Formula, Symmetry, Case, Theory, Remark, Result
In1 Ti3, Pm-3m, -, DFT (r2SCAN), -, a 4.154 Å; D_calc 5.988 g/cm^3; mean nearest-neighbour distance 2.937 Å; min. NN distance for In 2.937 Å
Co1 In2 Sc3, P4/mmm, -1.2% biaxial strain in the (110) plane, hybrid DFT (HSE06), doubtful, electronic density of states near the Fermi level (within about 0.2 eV) 0.267 states/eV per atom
B1 Cl2 K1 Mg1 O3 Zn1, R3, -, MS-B86bl, -, CBM effective mass 0.56 m_0
S7 Se1 Sn4, R3m, at 1.5 GPa, DFT-PBEsol, -, computed VBM–CBM gap 0.76 eV
cubic Rb2TeI6, -, on the lattice of Cs2TeI6, hybrid DFT (HSE06), -, computed smallest direct gap 2.336 eV
Fr2 H3 K1, I4/mmm, -, DFT-PBEsol, -, low-frequency dielectric constant 16.7
Cd1 Ni1 Si2 Y1, I-4m2, -, MACE-MPA-0 (machine-learned potential), -, atomic volume 17.6 Å3/atom
defect chalcopyrite CdGa2Se4, -, -, hybrid DFT (HSE06), doubtful: it includes the strain energy of another functional's geometry, formation energy from the elements -0.74 eV/atom
Be5 Pt1, F-43m, +2.25% shear strain between [001] and [110], SevenNet-l3i5 (machine-learned potential), -, strain energy E_s 1.233 meV per atom; stress in shear 1.974 GPa
half-Heusler ErPtBi, -, "+2% biaxial strain in the (001) plane, other dimensions held", WC, -, computed VBM–CBM gap 0.00 eV
La1 O8 V2 Y1, I-4, -, hybrid DFT (HSE06), -, formation energy from the elements -3.11 eV/atom
Cd2 Ga1 K1 Se4, I-4, -, DFT (r2SCAN), -, CBM effective mass 0.15 m_0
Ba1 Cu2 Hf1 S4, I222, +1.2% uniaxial strain along [100], evGW0@r2SCAN, -, computed smallest direct gap 2.706 eV
Al1 As2 Ga1, P2/m, on the lattice of GaAlP2, HISS, -, computed smallest direct gap 0.831 eV
Al1 As3 In2, P3m1, on the lattice of In2AlP3, DFT-PBEsol, -, computed smallest direct gap 0.730 eV
Cu1 Fe1 N1 Ni2, P4/mmm, -, r2SCAN+rVV10, -, magnetic moment 0.65 μB/atom
Ge3 Ni1 Sr1, I4mm, -, DFT-PBEsol, -, "lowest q = 0 optical phonon frequency ν_opt (minus sign if imaginary) 110.8 cm-1; 300 K lattice-scattering resistivity in the basal plane 15.76 μΩ-cm; ρ_c (phonon-limited, 300 K) 24.83 μΩ-cm; electron-phonon coupling constant λ 0.359; conduction-electron mean free path at room temperature 9.184 nm"
Mo2 Ta2 V1, R-3m, -, DFT (r2SCAN), -, formation energy from the elements -0.09 eV/atom
Cu2 Hg1 S1 Se3 Si1, Cm, -, DFT-PBEsol, -, atomic volume 21.2 Å3/atom
CuAgMnSbS4, I-4, -, DFT-PBEsol, -, electronic density of states near the Fermi level (within about 0.4 eV) 0.315 states/eV per atom; spin polarization P close to the Fermi level 61.44 %; highest Gamma-point phonon wavenumber of the calculated cell 323.6 cm-1; maximum local spin moment 3.538 Bohr magnetons
As2 La6 Sb1 Te3, C2/m, -, DFT (LDA), doubtful: it includes the strain energy of another functional's geometry, formation energy from the elements -1.51 eV/atom
Al3 Hf2 W1, R-3m, +3% uniaxial strain along [0001], hybrid DFT (HSE06), without LO-TO splitting, maximum zone-center phonon frequency (no LO-TO splitting) 494 cm-1
As2 Sr3, P-3m1, -, HSE03, -, computed VBM–CBM gap 0.97 eV
CoNi2Ga, P4/mmm, -, DFT (r2SCAN), -, atomic volume 11.3 Å3/atom